Relaxed structures from a DFT study of interstitial O at the Si core of the basal 90° Shockley partial in SiC (P63mc)

They can include metastable forms and reference structures, such as a clean host or a free molecule. Learned potentials proposed many of the starting structures, and made any amorphous part.

The defect in the dipole's cell (C448OSi448, charge +1, net moment 1 μB), relaxed in r2SCAN:
897
Lattice="19.5304 -20.1947 -1.4829 17.7455 20.1947 1.5496 0 0 12.3107" pbc="T T T"
C 7.014 -2.98 -0.085
Si 5.337 -2.252 -0.102
C 19.107 -17.967 -0.017
Si 20.905 -17.341 -0.025
C 15.689 -15.425 0.003
C 20.984 -15.446 -0.004
Si 17.465 -14.798 0.003
Si 22.777 -14.821 -0.001
C 17.499 -12.905 0.019
C 22.815 -12.915 0.022
Si 15.737 -12.275 0.022
Si 21.043 -12.279 0.021
Si 26.388 -12.312 0.043
C 10.427 -10.423 0.028
C 15.737 -10.397 0.036
C 21.056 -10.381 0.036
C 26.4 -10.393 0.048
Si 13.963 -9.782 0.037
Si 19.276 -9.753 0.039
Si 24.623 -9.74 0.043
C 8.649 -7.955 0.006
Si 10.422 -7.361 0.038
C 31.836 -5.331 0.043
Si 6.939 -4.853 -0.033
Si 28.203 -4.592 0.035
C 33.765 -2.82 0.016
C 28.202 -2.609 0.012
Si 32.007 -2.167 0.012
C 13.943 -7.904 0.051
C 19.258 -7.855 0.054
C 24.624 -7.818 0.053
C 29.987 -7.842 0.057
Si 15.699 -7.259 0.058
Si 21.032 -7.218 0.056
Si 26.408 -7.17 0.051
C 10.415 -5.512 0.06
C 15.647 -5.376 0.078
C 20.984 -5.322 0.069
C 26.398 -5.237 0.057
Si 12.141 -4.822 0.081
Si 17.394 -4.725 0.078
Si 22.757 -4.671 0.066
C 12.083 -2.937 0.126
C 17.274 -2.833 0.097
C 22.651 -2.77 0.073
Si 15.475 -2.219 0.113
Si 20.797 -2.177 0.088
Si 26.246 -2.081 0.087
C 15.237 -0.334 0.14
C 20.538 -0.296 0.122
C 25.818 -0.229 0.149
Si 18.733 0.33 0.115
Si 24.009 0.396 0.089
Si 10.32 -2.41 0.152
Si 13.412 0.278 0.19
C 9.892 -0.576 0.447
C 8.306 -0.559 1.099
C 4.443 -2.874 1.45
Si 7.892 -2.393 1.44
C 2.934 -0.316 1.42
C 29.592 -0.2 1.419
Si 4.761 0.295 1.369
C 4.936 2.186 1.433
Si 6.775 2.769 1.438
Si 18.25 -17.33 1.524
C 23.655 -15.467 1.533
C 18.328 -15.439 1.539
Si 14.832 -14.779 1.545
Si 20.112 -14.807 1.539
Si 7.77 -7.351 1.538
C 7.783 -5.497 1.521
Si 2.721 -2.212 1.456
Si 34.692 -2.19 1.547
Si 29.219 -2.079 1.533
C 34.902 -0.294 1.53
Si 36.7 0.335 1.524
Si 31.441 0.394 1.493
C 31.589 2.275 1.539
Si 33.371 2.885 1.539
Si 28.173 3.018 1.54
C 6.816 4.678 1.493
C 12.209 9.773 1.55
Si 10.435 10.428 1.544
C 15.805 12.309 1.533
C 21.103 12.287 1.534
Si 17.59 12.933 1.53
Si 22.875 12.889 1.535
Si 12.254 12.961 1.535
C 17.653 14.825 1.511
C 22.913 14.764 1.512
Si 14.12 15.476 1.515
Si 19.443 15.453 1.504
C 19.563 17.351 1.475
Si 17.822 17.996 1.481
C 14.853 -12.899 1.558
C 20.152 -12.907 1.557
C 25.487 -12.941 1.575
Si 13.089 -12.276 1.562
Si 18.384 -12.279 1.56
Si 23.713 -12.289 1.566
C 13.087 -10.412 1.573
C 18.391 -10.39 1.575
C 23.728 -10.381 1.578
Si 11.312 -9.813 1.57
Si 16.615 -9.764 1.578
Si 21.946 -9.746 1.579
Si 27.294 -9.745 1.588
C 11.303 -7.952 1.578
C 16.592 -7.875 1.594
C 21.935 -7.84 1.592
C 27.302 -7.813 1.591
Si 13.055 -7.302 1.592
Si 18.356 -7.239 1.596
Si 23.714 -7.199 1.594
Si 29.091 -7.18 1.588
C 13.021 -5.429 1.616
C 18.301 -5.351 1.612
C 23.677 -5.296 1.605
C 29.109 -5.243 1.579
Si 9.545 -4.92 1.6
Si 14.753 -4.754 1.622
Si 20.06 -4.708 1.612
Si 30.941 -4.671 1.571
Si 25.46 -4.639 1.609
C 14.648 -2.862 1.649
C 19.938 -2.816 1.624
C 31.015 -2.762 1.551
C 25.373 -2.732 1.633
Si 18.12 -2.199 1.634
Si 23.5 -2.144 1.627
C 17.894 -0.315 1.649
Si 21.404 0.352 1.645
C 10.5 2.084 1.644
C 15.918 2.204 1.639
C 21.234 2.241 1.622
C 26.43 2.379 1.614
Si 12.29 2.769 1.64
Si 17.675 2.845 1.626
Si 22.969 2.892 1.617
C 12.227 4.672 1.598
C 17.598 4.732 1.601
C 22.908 4.77 1.599
C 28.173 4.859 1.561
Si 8.622 5.288 1.558
Si 14.009 5.333 1.596
Si 19.359 5.377 1.598
Si 24.654 5.431 1.591
Si 29.946 5.448 1.555
C 8.634 7.22 1.552
C 13.987 7.239 1.574
C 19.33 7.266 1.578
C 24.638 7.298 1.578
C 29.951 7.313 1.57
Si 12.201 7.861 1.566
Si 17.55 7.885 1.573
Si 22.863 7.903 1.578
Si 28.177 7.917 1.571
C 17.55 9.775 1.555
C 22.857 9.771 1.562
Si 15.776 10.407 1.55
Si 21.088 10.402 1.554
Si 26.397 10.377 1.567
C 9.559 -3.09 1.663
Si 12.863 -2.262 1.674
C 23.236 -0.259 1.654
Si 16.082 0.31 1.669
Si 26.542 0.551 1.72
C 12.564 -0.38 1.755
Si 10.695 0.184 1.886
Si 7.491 0.207 2.747
C 5.62 -0.359 2.878
Si 28.93 0.557 2.942
Si 6.939 -4.853 3.045
C 7.014 -2.98 2.993
Si 5.338 -2.253 2.976
C 32.243 -0.268 3.037
Si 2.08 0.324 2.971
C 7.681 2.106 2.967
C 2.242 2.216 2.991
Si 4.056 2.83 2.981
Si 5.928 5.336 3.034
C 20.296 14.809 3.048
Si 22.076 15.424 3.042
Si 16.792 15.464 3.048
C 16.912 17.361 3.028
C 19.103 -17.968 3.06
Si 20.903 -17.342 3.053
C 15.684 -15.428 3.081
C 20.982 -15.447 3.074
Si 17.462 -14.8 3.081
Si 22.776 -14.822 3.076
C 17.498 -12.907 3.096
C 22.815 -12.915 3.1
Si 15.734 -12.279 3.101
Si 21.043 -12.28 3.1
Si 26.388 -12.312 3.121
C 10.427 -10.426 3.107
C 15.736 -10.4 3.114
C 21.055 -10.384 3.115
C 26.401 -10.391 3.125
Si 13.962 -9.784 3.116
Si 19.275 -9.756 3.118
Si 24.622 -9.742 3.121
C 8.65 -7.957 3.084
C 13.943 -7.906 3.13
C 19.255 -7.858 3.133
C 24.621 -7.822 3.132
C 29.981 -7.83 3.128
Si 10.422 -7.361 3.116
Si 15.698 -7.261 3.136
Si 21.028 -7.224 3.134
Si 26.406 -7.177 3.134
C 10.415 -5.512 3.138
C 20.976 -5.331 3.148
C 26.395 -5.252 3.142
C 31.827 -5.322 3.111
Si 22.745 -4.685 3.148
Si 28.195 -4.593 3.116
C 33.749 -2.814 3.086
C 28.19 -2.618 3.096
Si 31.983 -2.161 3.081
Si 34.051 0.349 3.058
C 34.207 2.238 3.076
C 28.986 2.382 3.085
Si 9.537 2.692 3.136
Si 30.772 2.943 3.082
C 9.522 4.627 3.115
C 14.922 4.712 3.14
C 20.26 4.747 3.136
C 25.541 4.825 3.132
C 30.803 4.808 3.094
Si 11.313 5.296 3.128
Si 16.692 5.359 3.134
Si 22.015 5.393 3.133
Si 27.295 5.463 3.107
C 11.307 7.219 3.107
C 16.663 7.256 3.114
C 21.988 7.275 3.116
C 27.291 7.319 3.11
Si 9.528 7.863 3.092
Si 14.878 7.873 3.11
Si 20.212 7.892 3.113
Si 25.516 7.91 3.115
C 9.537 9.786 3.082
C 14.883 9.772 3.092
C 20.207 9.773 3.096
C 25.51 9.769 3.107
Si 13.107 10.411 3.087
Si 18.437 10.407 3.09
Si 23.738 10.389 3.098
C 13.136 12.322 3.074
C 18.462 12.302 3.071
C 23.742 12.26 3.079
Si 14.929 12.94 3.07
Si 20.238 12.921 3.069
C 14.991 14.837 3.055
C 15.647 -5.377 3.156
Si 12.14 -4.822 3.159
Si 17.394 -4.727 3.155
C 12.083 -2.937 3.204
C 17.274 -2.836 3.172
C 22.627 -2.787 3.161
Si 10.32 -2.41 3.23
Si 15.474 -2.219 3.188
Si 20.79 -2.182 3.164
Si 26.26 -2.092 3.179
C 15.231 -0.335 3.212
C 20.558 -0.298 3.169
Si 18.743 0.329 3.177
Si 24.046 0.397 3.206
C 13.229 2.17 3.191
C 18.586 2.222 3.163
C 23.859 2.274 3.162
Si 14.998 2.821 3.171
Si 20.333 2.863 3.155
Si 25.565 2.97 3.17
C 25.936 -0.209 3.308
Si 13.409 0.278 3.265
C 9.892 -0.576 3.525
C 8.307 -0.559 4.177
Si 4.762 0.295 4.447
C 4.443 -2.875 4.528
Si 7.892 -2.393 4.518
Si 2.721 -2.212 4.534
C 2.936 -0.316 4.499
C 29.624 -0.21 4.48
C 4.937 2.186 4.511
Si 6.775 2.769 4.516
C 18.016 19.893 4.542
Si 18.245 -17.332 4.601
C 23.655 -15.467 4.611
C 18.325 -15.441 4.616
Si 14.826 -14.783 4.624
Si 20.11 -14.808 4.616
C 14.852 -12.902 4.637
C 20.151 -12.908 4.635
Si 13.086 -12.283 4.642
Si 18.383 -12.28 4.638
Si 23.713 -12.289 4.644
Si 11.312 -9.814 4.649
Si 7.77 -7.352 4.616
C 7.783 -5.497 4.598
Si 30.94 -4.673 4.648
C 31.014 -2.769 4.627
Si 34.684 -2.189 4.62
Si 29.224 -2.08 4.61
C 34.881 -0.293 4.601
Si 36.69 0.335 4.599
Si 31.43 0.384 4.566
C 31.579 2.269 4.613
Si 33.362 2.882 4.617
C 6.817 4.678 4.571
C 28.17 4.857 4.641
Si 8.622 5.287 4.636
Si 29.941 5.444 4.639
C 8.633 7.219 4.63
C 29.95 7.31 4.648
Si 12.2 7.862 4.644
Si 17.55 7.885 4.649
C 12.207 9.775 4.627
C 17.55 9.774 4.632
C 22.857 9.77 4.637
Si 10.432 10.433 4.619
Si 15.777 10.407 4.627
Si 21.088 10.402 4.631
Si 26.397 10.376 4.645
C 15.807 12.308 4.61
C 21.103 12.286 4.612
Si 17.591 12.932 4.607
Si 22.875 12.889 4.613
Si 12.251 12.967 4.608
C 17.655 14.825 4.589
C 22.913 14.764 4.59
Si 14.114 15.479 4.589
Si 19.444 15.453 4.582
C 19.565 17.35 4.553
Si 17.824 17.996 4.56
C 25.487 -12.941 4.652
C 13.086 -10.416 4.652
C 18.39 -10.391 4.654
C 23.728 -10.381 4.657
Si 16.615 -9.766 4.657
Si 21.946 -9.747 4.657
Si 27.294 -9.746 4.668
C 11.303 -7.952 4.656
C 16.592 -7.876 4.672
C 21.934 -7.841 4.671
C 27.302 -7.815 4.672
Si 13.055 -7.302 4.67
Si 18.356 -7.24 4.675
Si 23.713 -7.201 4.673
Si 29.09 -7.181 4.665
C 13.021 -5.429 4.694
C 18.3 -5.352 4.691
C 23.675 -5.298 4.686
C 29.108 -5.244 4.656
Si 9.545 -4.92 4.678
Si 14.753 -4.754 4.699
Si 20.059 -4.709 4.69
Si 25.457 -4.642 4.69
C 9.559 -3.09 4.741
C 14.649 -2.861 4.727
C 19.934 -2.816 4.701
C 25.362 -2.736 4.711
Si 18.117 -2.198 4.709
Si 23.489 -2.151 4.704
C 17.882 -0.315 4.708
C 23.202 -0.269 4.715
Si 16.077 0.31 4.736
Si 21.379 0.352 4.702
C 10.5 2.084 4.722
C 15.916 2.204 4.711
C 21.226 2.241 4.694
C 26.413 2.388 4.72
Si 12.29 2.769 4.718
Si 17.673 2.845 4.695
Si 22.96 2.893 4.696
Si 28.15 3.017 4.65
C 12.228 4.672 4.676
C 17.597 4.733 4.674
C 22.905 4.771 4.673
Si 14.009 5.333 4.673
Si 19.358 5.377 4.668
Si 24.653 5.428 4.673
C 13.987 7.24 4.651
C 19.33 7.266 4.652
C 24.638 7.296 4.657
Si 22.863 7.901 4.651
Si 28.176 7.912 4.653
Si 12.864 -2.262 4.751
C 12.566 -0.379 4.833
Si 10.696 0.184 4.965
Si 26.606 0.552 4.968
Si 7.491 0.207 5.825
C 5.621 -0.359 5.957
Si 2.079 0.323 6.046
Si 28.804 0.529 5.974
C 7.681 2.106 6.045
C 19.104 -17.969 6.135
Si 20.903 -17.342 6.129
Si 6.939 -4.854 6.122
C 7.014 -2.981 6.07
Si 5.338 -2.253 6.054
C 32.227 -0.272 6.116
Si 34.038 0.346 6.137
C 2.241 2.216 6.068
Si 4.056 2.829 6.058
Si 5.928 5.335 6.111
C 13.136 12.323 6.147
C 18.462 12.302 6.149
Si 14.928 12.941 6.145
Si 20.238 12.921 6.147
C 14.989 14.838 6.128
C 20.296 14.809 6.125
Si 22.076 15.423 6.12
Si 16.79 15.464 6.123
C 16.907 17.363 6.102
C 15.683 -15.432 6.158
C 20.983 -15.447 6.151
Si 17.46 -14.802 6.159
Si 22.776 -14.822 6.154
C 17.497 -12.909 6.175
C 22.815 -12.915 6.177
Si 15.733 -12.281 6.178
Si 21.043 -12.28 6.177
Si 26.388 -12.313 6.198
C 10.427 -10.428 6.184
C 15.736 -10.401 6.192
C 21.056 -10.382 6.194
C 26.4 -10.394 6.202
Si 13.963 -9.784 6.193
Si 19.276 -9.754 6.195
Si 24.623 -9.741 6.2
C 8.65 -7.957 6.161
C 13.943 -7.906 6.207
C 19.257 -7.856 6.211
C 24.623 -7.82 6.21
C 29.986 -7.843 6.198
Si 10.422 -7.361 6.193
Si 15.699 -7.26 6.213
Si 21.03 -7.219 6.213
Si 26.407 -7.173 6.215
C 10.415 -5.512 6.215
C 15.647 -5.376 6.234
C 20.98 -5.324 6.228
C 31.832 -5.328 6.184
C 26.395 -5.244 6.226
Si 12.141 -4.822 6.236
Si 17.394 -4.725 6.234
Si 22.752 -4.676 6.231
Si 28.195 -4.593 6.195
C 33.754 -2.816 6.16
C 28.186 -2.609 6.174
Si 20.784 -2.175 6.24
Si 31.989 -2.166 6.155
C 20.495 -0.297 6.212
Si 18.711 0.331 6.236
C 18.569 2.224 6.233
C 34.201 2.236 6.152
C 23.823 2.28 6.249
C 28.994 2.37 6.161
Si 9.537 2.692 6.214
Si 15 2.82 6.248
Si 20.312 2.87 6.222
Si 30.756 2.932 6.161
C 9.522 4.626 6.193
C 14.923 4.712 6.217
C 20.253 4.753 6.208
C 25.53 4.82 6.22
C 30.802 4.802 6.172
Si 11.313 5.296 6.206
Si 16.694 5.359 6.21
Si 22.004 5.406 6.201
Si 27.291 5.443 6.195
C 11.307 7.219 6.184
C 16.665 7.256 6.191
C 21.984 7.283 6.189
C 27.29 7.306 6.192
Si 9.528 7.863 6.169
Si 14.879 7.873 6.187
Si 20.209 7.895 6.188
Si 25.516 7.906 6.194
C 9.537 9.785 6.157
C 14.883 9.771 6.169
C 20.205 9.774 6.173
C 25.511 9.766 6.185
Si 13.107 10.411 6.162
Si 18.437 10.408 6.168
Si 23.738 10.387 6.175
C 23.742 12.258 6.157
C 12.083 -2.937 6.282
C 17.274 -2.832 6.25
C 22.637 -2.777 6.25
Si 10.32 -2.41 6.308
Si 15.475 -2.218 6.266
Si 26.221 -2.074 6.263
C 15.237 -0.333 6.29
Si 13.412 0.278 6.343
Si 23.939 0.388 6.287
C 13.23 2.17 6.268
Si 25.538 2.962 6.254
C 25.737 -0.226 6.404
C 9.893 -0.576 6.603
C 8.307 -0.559 7.255
Si 4.761 0.295 7.524
C 4.442 -2.875 7.605
Si 7.892 -2.393 7.596
Si 2.72 -2.212 7.611
C 2.934 -0.316 7.575
C 29.551 -0.214 7.569
Si 31.392 0.38 7.64
C 4.936 2.186 7.588
Si 6.775 2.769 7.594
C 6.817 4.678 7.649
C 19.563 17.351 7.63
Si 17.822 17.996 7.635
C 18.012 19.892 7.615
Si 18.249 -17.332 7.677
C 23.655 -15.467 7.688
C 18.328 -15.44 7.693
Si 14.825 -14.79 7.7
Si 20.111 -14.808 7.693
C 14.85 -12.905 7.714
C 20.152 -12.908 7.713
C 25.487 -12.941 7.73
Si 13.086 -12.283 7.715
Si 18.384 -12.279 7.715
Si 23.713 -12.289 7.721
C 13.086 -10.416 7.727
C 18.391 -10.39 7.731
C 23.729 -10.381 7.735
Si 11.312 -9.814 7.725
Si 16.616 -9.764 7.733
Si 21.948 -9.743 7.735
Si 27.295 -9.749 7.744
C 11.303 -7.952 7.733
C 16.593 -7.874 7.749
C 21.94 -7.834 7.749
C 27.306 -7.822 7.747
Si 7.769 -7.352 7.693
Si 13.055 -7.302 7.747
Si 29.098 -7.197 7.733
C 7.783 -5.497 7.676
C 29.127 -5.281 7.715
Si 30.95 -4.683 7.721
C 31.038 -2.777 7.695
Si 34.686 -2.19 7.696
Si 29.251 -2.107 7.685
C 34.888 -0.295 7.671
Si 36.691 0.334 7.672
Si 21.27 0.357 7.748
C 31.576 2.262 7.69
Si 28.144 2.94 7.735
Si 33.357 2.876 7.694
C 22.884 4.799 7.742
C 28.16 4.807 7.727
Si 8.623 5.287 7.714
Si 19.359 5.377 7.748
Si 29.931 5.422 7.718
C 8.634 7.219 7.707
C 13.988 7.239 7.729
C 19.331 7.267 7.731
C 24.634 7.298 7.735
C 29.944 7.296 7.727
Si 12.201 7.86 7.721
Si 17.55 7.885 7.728
Si 22.86 7.901 7.73
Si 28.174 7.909 7.729
C 12.21 9.772 7.703
C 17.549 9.774 7.71
C 22.855 9.769 7.716
Si 10.435 10.427 7.693
Si 15.776 10.407 7.705
Si 21.087 10.402 7.709
Si 26.397 10.375 7.723
C 15.806 12.309 7.687
C 21.103 12.286 7.69
Si 17.589 12.933 7.684
Si 22.875 12.888 7.691
Si 12.253 12.962 7.682
C 17.653 14.825 7.665
C 22.913 14.764 7.668
Si 14.116 15.478 7.664
Si 19.443 15.453 7.659
Si 18.357 -7.237 7.752
Si 23.721 -7.19 7.752
C 13.021 -5.428 7.771
C 18.301 -5.348 7.769
C 23.691 -5.278 7.767
Si 9.545 -4.92 7.755
Si 14.753 -4.753 7.777
Si 20.06 -4.702 7.769
Si 25.482 -4.612 7.785
C 9.559 -3.09 7.818
C 14.65 -2.86 7.805
C 19.933 -2.806 7.782
C 25.425 -2.681 7.842
Si 12.864 -2.261 7.829
Si 18.117 -2.193 7.789
Si 23.485 -2.108 7.804
C 17.891 -0.308 7.796
C 23.003 -0.251 7.753
Si 16.08 0.312 7.819
C 10.501 2.084 7.8
C 15.915 2.205 7.791
C 21.183 2.252 7.764
C 26.388 2.32 7.801
Si 12.292 2.769 7.796
Si 17.672 2.845 7.775
Si 22.907 2.937 7.755
C 12.229 4.672 7.754
C 17.598 4.733 7.753
Si 14.011 5.332 7.751
Si 24.641 5.432 7.751
C 12.568 -0.379 7.911
Si 10.697 0.185 8.042
Si 26.254 0.488 8.059
Si 7.491 0.207 8.902
C 5.62 -0.359 9.034
C 7.014 -2.98 9.148
Si 5.337 -2.253 9.131
O 25.092 0.038 9.129
Si 2.077 0.324 9.124
C 7.681 2.106 9.123
C 2.241 2.216 9.145
Si 4.056 2.829 9.136
C 19.105 -17.968 9.214
Si 20.904 -17.342 9.207
C 15.691 -15.426 9.235
C 20.983 -15.447 9.228
Si 17.465 -14.799 9.234
Si 22.776 -14.822 9.231
C 8.65 -7.956 9.239
Si 6.939 -4.853 9.2
C 33.76 -2.819 9.24
Si 31.997 -2.168 9.235
C 32.247 -0.273 9.18
Si 34.047 0.345 9.204
Si 28.943 0.402 9.209
C 34.208 2.236 9.227
Si 30.754 2.908 9.242
Si 5.928 5.335 9.189
Si 9.529 7.863 9.247
C 9.539 9.785 9.235
C 14.883 9.771 9.246
Si 13.107 10.41 9.24
Si 18.436 10.408 9.246
C 13.135 12.321 9.224
C 18.461 12.302 9.226
C 23.742 12.259 9.235
Si 14.927 12.94 9.223
Si 20.238 12.921 9.224
C 14.989 14.837 9.206
C 20.295 14.809 9.203
Si 22.076 15.423 9.198
Si 16.79 15.464 9.201
C 16.908 17.362 9.179
C 17.499 -12.906 9.251
C 22.815 -12.915 9.255
Si 15.736 -12.278 9.253
Si 21.044 -12.278 9.255
Si 26.388 -12.312 9.276
C 10.427 -10.426 9.26
C 15.737 -10.398 9.268
C 21.057 -10.38 9.27
C 26.401 -10.393 9.28
Si 13.963 -9.784 9.269
Si 19.277 -9.753 9.272
Si 24.624 -9.74 9.277
C 13.944 -7.905 9.284
C 19.259 -7.854 9.288
C 24.627 -7.818 9.287
C 29.984 -7.839 9.282
Si 10.422 -7.361 9.271
Si 15.699 -7.259 9.29
Si 21.032 -7.216 9.289
Si 26.414 -7.178 9.289
C 10.415 -5.512 9.293
C 15.648 -5.375 9.311
C 20.981 -5.321 9.304
C 26.425 -5.257 9.297
C 31.833 -5.333 9.264
Si 12.141 -4.822 9.314
Si 17.395 -4.723 9.312
Si 22.751 -4.668 9.305
Si 28.259 -4.657 9.272
C 17.276 -2.83 9.33
C 22.623 -2.771 9.322
C 28.344 -2.772 9.256
Si 15.476 -2.217 9.345
Si 20.782 -2.166 9.323
Si 26.559 -2.074 9.332
C 20.513 -0.282 9.336
Si 18.718 0.334 9.34
Si 23.604 0.535 9.304
C 13.231 2.17 9.347
C 18.568 2.225 9.321
C 28.992 2.295 9.256
C 23.737 2.37 9.314
Si 9.538 2.692 9.291
Si 15.001 2.82 9.328
Si 20.31 2.871 9.312
Si 25.516 2.948 9.332
C 9.522 4.627 9.27
C 14.924 4.712 9.296
C 20.252 4.753 9.294
C 25.52 4.811 9.292
C 30.798 4.786 9.252
Si 11.314 5.296 9.283
Si 16.695 5.358 9.29
Si 22.003 5.406 9.29
Si 27.284 5.443 9.262
C 11.308 7.218 9.262
C 16.666 7.255 9.27
C 21.984 7.283 9.273
C 27.286 7.306 9.264
Si 14.88 7.872 9.265
Si 20.208 7.895 9.268
Si 25.514 7.909 9.27
C 20.205 9.774 9.251
C 25.51 9.768 9.262
Si 23.737 10.387 9.253
C 12.083 -2.937 9.359
Si 10.32 -2.409 9.385
C 15.24 -0.332 9.372
C 27.28 -0.263 9.407
Si 13.414 0.278 9.422
C 9.893 -0.576 9.68
C 8.307 -0.559 10.332
Si 4.761 0.295 10.601
C 4.442 -2.874 10.682
Si 7.892 -2.393 10.673
Si 2.72 -2.212 10.689
C 2.934 -0.316 10.653
C 29.77 -0.241 10.722
C 4.936 2.186 10.666
Si 6.775 2.769 10.671
C 6.817 4.678 10.726
C 17.653 14.825 10.743
C 22.913 14.764 10.745
Si 14.117 15.476 10.743
Si 19.443 15.454 10.737
C 19.562 17.351 10.708
Si 17.821 17.996 10.713
C 18.01 19.893 10.693
Si 18.253 -17.329 10.758
C 23.655 -15.467 10.766
C 18.329 -15.438 10.771
Si 14.838 -14.772 10.776
Si 20.112 -14.806 10.771
C 14.858 -12.894 10.791
C 20.152 -12.907 10.79
C 25.487 -12.941 10.808
Si 13.09 -12.277 10.792
Si 18.384 -12.278 10.792
Si 23.714 -12.288 10.799
C 13.087 -10.412 10.805
C 18.391 -10.389 10.808
C 23.729 -10.38 10.812
Si 11.312 -9.812 10.801
Si 16.615 -9.764 10.81
Si 21.949 -9.742 10.812
Si 27.295 -9.749 10.823
C 11.303 -7.951 10.81
C 16.593 -7.874 10.827
C 21.941 -7.832 10.825
C 27.307 -7.82 10.827
Si 7.769 -7.352 10.771
Si 13.055 -7.302 10.825
Si 18.357 -7.237 10.829
Si 23.723 -7.188 10.826
Si 29.099 -7.197 10.83
C 7.783 -5.497 10.753
C 13.021 -5.428 10.849
C 18.302 -5.348 10.846
C 23.694 -5.275 10.835
C 29.132 -5.281 10.829
Si 9.545 -4.92 10.833
Si 20.06 -4.702 10.846
Si 30.96 -4.69 10.81
Si 25.484 -4.606 10.819
C 31.064 -2.794 10.797
C 25.433 -2.664 10.81
Si 34.687 -2.191 10.777
Si 23.511 -2.111 10.831
Si 29.298 -2.103 10.78
C 34.883 -0.293 10.753
Si 36.691 0.335 10.752
Si 31.492 0.373 10.751
C 31.604 2.266 10.773
Si 33.373 2.883 10.771
Si 28.164 3.001 10.787
C 12.229 4.672 10.831
C 17.598 4.733 10.835
C 22.889 4.8 10.844
C 28.171 4.848 10.791
Si 8.623 5.287 10.791
Si 14.01 5.332 10.829
Si 19.359 5.377 10.831
Si 24.644 5.435 10.828
Si 29.943 5.44 10.79
C 8.634 7.22 10.785
C 13.988 7.239 10.807
C 19.331 7.267 10.811
C 24.636 7.3 10.812
C 29.949 7.308 10.803
Si 12.201 7.861 10.799
Si 17.55 7.885 10.807
Si 22.86 7.902 10.811
Si 28.175 7.911 10.803
C 12.209 9.773 10.782
C 17.549 9.775 10.788
C 22.855 9.77 10.795
Si 10.434 10.428 10.774
Si 15.776 10.407 10.783
Si 21.087 10.402 10.787
Si 26.397 10.377 10.8
C 15.805 12.309 10.765
C 21.102 12.287 10.767
Si 17.589 12.933 10.762
Si 22.874 12.889 10.768
Si 12.253 12.96 10.762
Si 14.753 -4.753 10.855
C 9.559 -3.09 10.896
C 14.649 -2.86 10.883
C 19.935 -2.808 10.862
Si 12.864 -2.262 10.907
Si 18.118 -2.195 10.87
C 17.893 -0.31 10.887
C 23.12 -0.241 10.89
Si 16.082 0.312 10.903
Si 21.325 0.358 10.898
C 10.501 2.084 10.877
C 15.917 2.205 10.873
C 21.197 2.251 10.863
C 26.42 2.352 10.854
Si 12.292 2.769 10.874
Si 17.673 2.846 10.86
Si 22.917 2.937 10.87
C 12.567 -0.379 10.988
Si 10.697 0.185 11.12
Si 26.803 0.539 11.07
Si 7.49 0.207 11.98
C 5.62 -0.359 12.111
Si 28.896 0.565 12.144
Si 2.078 0.324 12.201
C 7.681 2.106 12.2
C 2.241 2.216 12.223
Si 4.056 2.83 12.213
C 32.281 -0.275 12.299
Si 34.068 0.348 12.305
C 34.213 2.239 12.31
C 29.038 2.413 12.316
Si 30.787 2.955 12.31
C 9.522 4.627 12.348
C 30.818 4.821 12.326
Si 5.928 5.336 12.267
Si 27.294 5.458 12.335
C 11.308 7.219 12.34
C 16.665 7.256 12.348
C 27.291 7.316 12.342
Si 9.529 7.863 12.325
Si 14.879 7.873 12.343
Si 20.209 7.895 12.348
Si 25.516 7.911 12.347
C 9.539 9.785 12.314
C 14.883 9.771 12.325
C 20.205 9.775 12.329
C 25.51 9.769 12.34
Si 13.107 10.411 12.319
Si 18.436 10.408 12.324
Si 23.738 10.388 12.331
C 13.135 12.322 12.305
C 18.461 12.302 12.304
C 23.742 12.26 12.312
Si 14.927 12.94 12.302
Si 20.238 12.921 12.302
C 14.989 14.836 12.286
C 20.295 14.809 12.28
Si 22.076 15.424 12.275
Si 16.79 15.464 12.28
C 16.909 17.363 12.259
C 13.231 2.17 12.425
C 18.577 2.223 12.404
C 23.844 2.283 12.384
Si 9.537 2.692 12.369
Si 15 2.82 12.407
Si 20.32 2.868 12.4
Si 25.555 2.967 12.376
C 14.923 4.712 12.374
C 20.256 4.751 12.376
C 25.537 4.824 12.363
Si 11.313 5.296 12.361
Si 16.694 5.359 12.369
Si 22.006 5.407 12.378
C 21.985 7.284 12.355
C 18.012 19.893 13.771
